Computed values

Formula  Functional  Result
BCl$_{3}$ molecule at 150 °C  B3LYP-D3(BJ)  reaction energy on oxide -0.72 eV
SiH2(N1CCCC1)2, 100 °C  Ours   (PBE-D3)  reaction energy on oxide -0.58 eV; log10 of the selectivity for oxide 6.69; log10 of the exposure that coats the hole, in Pa·s 3.47; log10 of the slower surface's coated share -6.21
SiH2Cl(NMe2), 150 °C  B3LYP-D3(BJ)  reaction energy on oxide -0.54 eV
GeH(NMe2)3, 120 °C  Ours   (PBE-D3)  reaction energy on oxide -0.43 eV; log10 of the exposure that coats the hole, in Pa·s 1.67; log10 of the slower surface's coated share -7.90
SiH3(NiPr2), 100 °C  Ours   (PBE-D3)  reaction energy on oxide -0.62 eV; log10 of the slower surface's coated share -7.53
B(i-C3H7)Cl$_{2}$ (T = 150 °C)  Ours   (PBE-D3)  reaction energy on oxide -0.51 eV; log10 of the selectivity for oxide -3.93; log10 of the exposure that coats the hole, in Pa·s 1.33; log10 of the slower surface's coated share -1.92
SnMe3(OCH2CF3), 250 °C  Ours   (PBE-D3)  reaction energy on oxide -0.23 eV; log10 of the selectivity for oxide 0.97; log10 of the exposure that coats the hole, in Pa·s 3.47; log10 of the slower surface's coated share -0.55
trichloro(dimethylamino)germane at 450 °C  B3LYP-D3(BJ)  reaction energy on oxide -0.24 eV
N-methyl(trimethylgermyl)amine at a process temperature of 150 °C  B3LYP-D3(BJ)  reaction energy on oxide -0.66 eV
SiH3(NMe2), 100 °C  B3LYP-D3(BJ)  reaction energy on oxide -0.63 eV
SiMe(NMe2)3, 260 °C  PySCF (B3LYP, small basis)  reaction energy on oxide -0.75 eV; log10 of the selectivity for oxide 9.55; log10 of the slower surface's coated share -9.07
Ge(iPr)Cl2(NHEt), 200 °C  PySCF (B3LYP, small basis)  reaction energy on oxide -0.33 eV; log10 of the selectivity for oxide 2.49; log10 of the exposure that coats the hole, in Pa·s 5.08; log10 of the slower surface's coated share -2.01